First-principles data

AgInSn2 in P4/mmm, tetragonal
functional: PBEsol
density of states within about 0.2 eV of the Fermi level: 0.392 states/eV per atom
mean Fermi velocity: 9.559 10⁵ m/s

LaSc2Ga3 in P4/mmm, tetragonal, -1.6% equibiaxial strain in (001)
functional: rev-vdW-DF2
density of states within about 0.2 eV of the Fermi level: 0.514 states/eV per atom
energy relative to the unstrained cell: 3.491 meV/atom
mean in-plane stress, positive in tension: -1.539 GPa

MgRhCuSn in F-43m
functional: BEEF-vdW
density of states within about 0.2 eV of the Fermi level: 0.427 states/eV per atom
mean Fermi velocity: 7.788 10⁵ m/s
shear modulus (Hill average): 30.89 GPa
Young's modulus (Hill average): 84.43 GPa
elastic constant C11: 118.3 GPa
elastic constant C12: 99.41 GPa

TaPdGe in P63mc, hexagonal
functional: LDA
density of states within about 0.2 eV of the Fermi level: 0.696 states/eV per atom

YNiHgSn2 in I-4m2, tetragonal
functional: PBEsol
density of states within about 0.2 eV of the Fermi level: 0.318 states/eV per atom

Heusler ScPd2In, in the TiPd2In lattice
functional: PBEsol
density of states within about 0.2 eV of the Fermi level: 0.474 states/eV per atom
mean Fermi velocity: 6.492 10⁵ m/s
Drude plasma energy (mean over directions): 5.882 eV
resistivity times mean free path, ρλ (mean over directions): 9.572 10⁻¹⁶ Ω m²

YHfPt4Si2 in P-6m2, on the lattice of YHfPt4Ga2
functional: BEEF-vdW
density of states within about 0.2 eV of the Fermi level: 0.229 states/eV per atom

Hf2RuAu in Fm-3m, cubic, in the Hf2RuCu lattice
functional: PBEsol
density of states within about 0.2 eV of the Fermi level: 0.718 states/eV per atom
mean Fermi velocity: 5.300 10⁵ m/s

CaLa2Ru in R-3m, rhombohedral
functional: MS-PBEl
density of states within about 0.2 eV of the Fermi level: 0.745 states/eV per atom
mean Fermi velocity: 3.102 10⁵ m/s

LaPb2 in I41/amd
functional: PBEsol
density of states within about 0.2 eV of the Fermi level: 0.573 states/eV per atom

YScIn6 in P4/mmm, tetragonal
functional: MS0
density of states within about 0.2 eV of the Fermi level: 0.513 states/eV per atom

SrMg2Sn2 in I4/mmm, -1.2% uniaxial strain along [110]
functional: vdW-DF-cx
density of states within about 0.2 eV of the Fermi level: 0.393 states/eV per atom
energy relative to the unstrained cell: 0.596 meV/atom
uniaxial stress, positive in tension: -0.600 GPa

CrGeN2 in P63/mmc, hexagonal
functional: HSE06
density of states within about 0.2 eV of the Fermi level: 0.190 states/eV per atom

VMnGa in I4mm, tetragonal
functional: MN15-L
density of states within about 0.2 eV of the Fermi level: 0.929 states/eV per atom
mean Fermi velocity: 2.481 10⁵ m/s

ScLa in P4/nmm
functional: HSE06
density of states within about 0.2 eV of the Fermi level: 1.417 states/eV per atom

PtAl4 in I4/mmm, tetragonal, in the CoAl4 lattice
functional: LDA
density of states within about 0.2 eV of the Fermi level: 0.332 states/eV per atom

YPt3B in P4mm, tetragonal
functional: r2SCAN+D3(BJ)-ATM
density of states within about 0.2 eV of the Fermi level: 0.166 states/eV per atom

tetragonal Heusler Rh2FeSb
functional: HISS
density of states within about 0.2 eV of the Fermi level: 0.221 states/eV per atom
spin polarisation near the Fermi level: 4.89 %
largest spin moment on one atom: 3.434 μB

AuSn2Sb in R3m, rhombohedral
functional: PBEsol
density of states within about 0.2 eV of the Fermi level: 0.508 states/eV per atom
mean Fermi velocity: 8.510 10⁵ m/s
shear modulus (Hill average): 14.33 GPa
Young's modulus (Hill average): 40.08 GPa
elastic constant C11: 77.65 GPa
elastic constant C12: 52.70 GPa

CsN2 in I4/mmm, on the lattice of CsO2
functional: MS-PBEl
density of states within about 0.2 eV of the Fermi level: 0.703 states/eV per atom
mean Fermi velocity: 3.548 10⁵ m/s

Y4MgAg in P4/mmm, tetragonal
functional: LDA
density of states within about 0.2 eV of the Fermi level: 1.617 states/eV per atom

Pt3Al in Fm-3m, cubic, in the Cu3Al lattice
functional: PBEsol+SOC
density of states within about 0.2 eV of the Fermi level: 0.564 states/eV per atom

CaAuHg3 in I4mm, tetragonal
functional: PBEsol
density of states within about 0.2 eV of the Fermi level: 0.445 states/eV per atom
elastic constant C11: 52.11 GPa
elastic constant C12: 59.34 GPa
elastic constant C13: 49.94 GPa
elastic constant C33: 98.89 GPa
elastic constant C44: 13.72 GPa

TiZr2Al in I4/mmm, on the lattice of ScZr2Al
functional: HISS+SOC
density of states within about 0.2 eV of the Fermi level: 0.622 states/eV per atom
mean Fermi velocity: 3.746 10⁵ m/s

LaYGa2Si2 in P-3m1, trigonal, in the LaYGa2Al2 lattice
functional: rev-vdW-DF2
density of states within about 0.2 eV of the Fermi level: 0.344 states/eV per atom

SnCGeSi5 in Pmm2, orthorhombic
functional: HSE06
density of states within about 0.2 eV of the Fermi level: 0.048 states/eV per atom

LaPdZnGe2 in I-4m2, tetragonal, -1% equibiaxial strain in (110)
functional: PBEsol
density of states within about 0.2 eV of the Fermi level: 0.250 states/eV per atom
energy relative to the unstrained cell: 2.090 meV/atom
mean in-plane stress, positive in tension: -1.800 GPa

Au2InAl3 in P-4m2, tetragonal
functional: optB88-vdW
density of states within about 0.2 eV of the Fermi level: 0.295 states/eV per atom

L12 VRh3
functional: PBEsol
density of states within about 0.2 eV of the Fermi level: 0.589 states/eV per atom
mean Fermi velocity: 4.853 10⁵ m/s
shear modulus (Hill average): 178.5 GPa
Young's modulus (Hill average): 443.7 GPa
elastic constant C11: 462.0 GPa
elastic constant C12: 200.5 GPa

In2B2P3Sb in R3m
functional: LDA
density of states within about 0.2 eV of the Fermi level: 0.033 states/eV per atom

Ti4ZrN4 in I4/m, -4.5% biaxial strain in the (001) plane
functional: r2SCAN-L
remark: doubtful: the average over energy may be far from the value at the Fermi level itself, and can even change the other way
density of states within about 0.2 eV of the Fermi level: 0.444 states/eV per atom

TiTaGaC in P-3m1, trigonal, +3% biaxial (0001) strain at constant perpendicular cell length
functional: HISS
density of states within about 0.2 eV of the Fermi level: 0.262 states/eV per atom
energy relative to the unstrained cell: 35.92 meV/atom
mean in-plane stress, positive in tension: 12.73 GPa